* Ag₂Cu₃ (#129), Mg_Ag (13-fold site), 1/16 substitution: r²SCAN a-axis length 2.903 Å, cell length c 16.40 Å, avg. dopant–NN distance (13 neighbors) 2.855 Å, relative change in volume per atom 0.087 %
* ordered SnW₀.₅Mo₀.₅S₄ (#187): r²SCAN+rVV10 a-axis length 3.374 Å, cell length c 24.59 Å
* ordered WS₁.₅Te₀.₅, two-dimensional structure: r²SCAN a-axis length 3.272 Å, lattice constant b 5.630 Å, separation of the outermost nuclei along the surface normal 3.492 Å
* BaAl₂S₂Se₂ (#66): HSE06 a-axis length 6.086 Å, lattice constant b 11.31 Å, cell length c 11.24 Å
* Pt₂Pd₉Ag (#123): r²SCAN a-axis length 3.920 Å, cell length c 11.81 Å
* ordered MgSn₀.₅Si₀.₅P₂ (#82): HSE06 a-axis length 5.796 Å, cell length c 10.87 Å, density ρ 2.905 g cm⁻³, mean nearest-neighbour distance 2.359 Å, min. internuclear distance 2.254 Å
* NaIrS₂ (#164): r²SCAN a-axis length 3.638 Å, cell length c 6.263 Å
* Si3C (P-6m2), O substituting for C, 1 in 8: r²SCAN a-axis length 3.487 Å, cell length c 11.89 Å, mean separation between the doped site and its nearest neighbour (NN) 1.389 Å, relative change in volume per atom 2.979 %
* CuMoO₄-III, Ti_Cu, 1/4 substitution: r²SCAN (remark: not the ground state) a-axis length 4.648 Å, lattice constant b 4.886 Å, cell length c 5.749 Å, avg. dopant–NN distance (4 neighbors) 1.911 Å, relative change in volume per atom -2.264 %
* NpSbSe (P4/nmm), I substituting for Se, 1 in 8: PBEsol a-axis length 4.132 Å, cell length c 8.511 Å, avg. dopant–NN distance (5 neighbors) 3.073 Å, relative change in volume per atom 2.208 %
* Ti₃VMn₄ (#123): PBEsol a-axis length 2.909 Å, cell length c 11.68 Å, density ρ 6.961 g cm⁻³, mean nearest-neighbour distance 2.506 Å, mean separation ⟨d⟩ between vanadium and its 8 closest neighbors 2.474 Å
* ScSbSe2Te (P1): r²SCAN+D3(BJ) a-axis length 3.967 Å, lattice constant b 7.185 Å, cell length c 10.15 Å